formula; space group; system; functional; remark; result
elementary step MoO2F* + * → MoOF* + O* on Mo(111); -; -; r2SCAN+rVV10//rev-vdW-DF2; this method puts whole depositions too far uphill; ΔrE for separately adsorbed species 0.51 eV
Pca2₁ ZrO2 with 18.8% Al on cation sites, compensated by vacancies on 4.69% of O sites; -; at zero stress, single quasirandom Zr26Al6O61 supercell without domain walls, tensor axes: 1 long axis, 3 along P (P = 0 in fluorite); r2SCAN+rVV10; "not checked against measurements; the polar phase is strongly distorted"; "C11 273 GPa; C22 344 GPa; C33 366 GPa; C23 136 GPa; C13 94 GPa; C12 138 GPa"
YAuGe; P63mc; r2SCAN structure; HSE06 + Boltzmann transport with a constant relaxation time; "the same calculation in r2SCAN missed its lab check on Hall coefficients for a constant mean free path; its Fermi surface is small, so slight doping could change this greatly; the mean Hall coefficient's sign depends on the scattering that is assumed; so anisotropic that a polycrystal's value can lie far from the mean"; "normal Hall coefficient at 295 K (low field along a, negative for n-type conduction) 247 ×10⁻¹⁰ m³/C; 295 K low-field ordinary Hall coefficient (B along c, electrons negative, holes positive) 272 ×10⁻¹⁰ m³/C; direction-averaged ordinary low-field Hall coefficient RH at 295 K (negative for electrons) 256 ×10⁻¹⁰ m³/C"
F_O in amorphous In-Ga-Zn-O (In:Ga:Zn = 4:1:1); -; mean across sites, EF at CBM, reservoirs ½F2 and ½O2; r2SCAN; "a learned potential made the glass; not checked against measurements; the sites that gave a value needn't be typical; some sites trap no further electrons; some of its traps are shallow in r2SCAN, and may ionise in a larger cell"; E_form, charge state -1 1.26 eV
amorphous SiO2 surface with Si-CH3 species at an areal density of 4.1 nm⁻²; -; reacted butanal (turned into C5H11O (with CH3 from the slab, on Si)), θ = 0.69 nm⁻²; r2SCAN on r2SCAN+rVV10 geometries; "one small patch, and a learned potential made the glass; other products may be lower"; ΔE_vac relative to the adsorbate-free surface 0.15 eV
hexafluoroacetylacetone (enol) adsorbed on bare C54-TiSi2(001); -; associative (non-dissociative) adsorption at 0.64 nm⁻²; r2SCAN+rVV10; "the thin slab distorts; the surface is metastable, as it has a lower form"; "net Bader charge of the adsorbate -1.49 e; ΔΦ_ads 0.09 eV"
AlN(10-10) with each surface Al terminated by one F and each surface N by one H; -; etch step *AlF + *NH + HF(g) + H2O(g) → *AlF-F + *NH-H + H2O(g) (HF splitting its H-F bond over AlF and NH, with H2O as the proton's relay), lateral cell size: 0.93 nm²; r2SCAN+rVV10; -; "final-state length of the newly formed Al–F bond 1.72 Å; final-state length of the newly formed N–H bond 1.04 Å"
Al2Sc; #227; random distribution of Sc on the Al sublattice, 5.9 defects per 100 lattice sites, i.e. 9% of the Al sublattice; PBEsol; -; "RMS atomic displacement from lattice sites 0.07 Å; largest principal strain against the perfect crystal at equal volume (in any cell, uncertain by up to 2 points) 0.3 %"
slab model of the orthorhombic Pca21 Hf0.5Zr0.5O2 (110) surface (free-standing, 3 cation layers); -; polar axis: c, ordering: alternate Hf and Zr planes, adsorbates: none; one-shot HSE06 on r2SCAN+rVV10 orbitals and geometries; "not checked against measurements; it may have no barrier to the lower form; only metastable"; "E_surf (mean of both faces) 1.81 J/m²; excess energy over the monoclinic bulk crystal (space group P21/c) 1453.3 meV per cation"
wz-GaN with a cation-site Sc concentration of 8.33%; -; (0001) film, -2% biaxial strain, Ga44Sc4N48 SQS cell, homogeneous polarization switching via the h-BN-like structure; LDA; not checked against measurements; "polarization reversal barrier 623.2 meV per formula unit; energy of the polarization-reversed state with respect to the starting state, for a fixed dopant arrangement -0.1 meV per formula unit"
amorphous Al2O3 with 7.2 OH per nm²; -; "reaction O-H* + AlMe2(OiPr) → O-AlMe2* + iPrOH (AlMe2(OiPr) = isopropoxodimethylaluminium) at a full inhibitor layer of acetylacetone (enol) (bound by Hacac + OH* → C5H7O2* + H2O; 3.6 per nm²), less one molecule per cell,, 1.11 nm² cell, gas at 10 Pa"; transition-state theory on ωB97M-V//r2SCAN+rVV10; "not checked against measurements; from a constrained structure, not a true saddle; one patch of a glass that a learned potential made; the slab has a lower form; with estimated vibrations"; "Arrhenius parameter Ea for the rate constant from the adsorbed state at 250 °C 0.49 eV; base-10 logarithm of the unimolecular rate constant from the adsorbed state in s⁻¹ at 250 °C 9.2; log10 γ (γ = reaction probability per collision) at 250 °C 0.0"
a 2-atom Ni cluster on bare β-Mo2N(001); -; lowest form found, unreacted with the surface; PBEsol; the same calculation in r2SCAN+rVV10 missed its lab check; "per-atom dissociation energy of the supported cluster into isolated adatoms -0.13 eV; energy required to detach a single atom from the cluster onto the bare surface as an isolated adatom -0.27 eV; energy per atom relative to the bulk metal 0.73 eV; binding energy per atom relative to free atoms (positive = bound) 4.73 eV"
Ni2Al3; P-3m1; Cl on Al's site, the 1a Al site; r2SCAN; -; "relaxation volume in a 180-site supercell 4.6 Å³; d_min(defect–Ni) 2.35 Å; off-centre displacement of the Cl defect atom from its site 0.28 Å; QTAIM charge of the Cl defect atom -0.67 e"
antiparallel PtSe2 homobilayer with the stacking sequence AbC AcB; -; +4% equibiaxial strain, bottom-up stacking notation, uppercase anions; LDA; not checked against measurements; "VB edge position relative to E_vac on the upper side -5.139 eV; conduction band minimum relative to the top vacuum level -4.876 eV"
gas-phase reaction AlH2(iPr-amd) → AlH2(CH3) + CH3CH(CH3)NCNCH(CH3)CH3; -; iPr-amd: N,N'-diisopropylacetamidinate; r2SCAN-D4//PBE0-D3(BJ); not checked against measurements; reaction enthalpy at 298 K 264.2 kJ mol⁻¹
Rh2Si-terminated MnP-type RhSi(101) / 7 atomic planes of N-terminated rock-salt TiN(111) / Rh2Si-terminated MnP-type RhSi(101) junction; -; stacking sequence from the bottom, 4:14:4 surface-cell match, coherency strain at most 3.8%, relative azimuthal rotation of close-packed rows between neighbours 8° then 8°, untwinned leads of identical orientation; PBEsol; "the same calculation in r2SCAN missed its lab check; an idealized interface; a lower structure may exist"; interfacial work of adhesion, TiN to upper RhSi 2.36 J/m²